Simulation summary

Formula, Space group, System, Method, Computed VBM–CBM gap [eV]
orthorhombic LaCoH5, #71, external pressure of 6 GPa, GGA-PBEsol, 0.00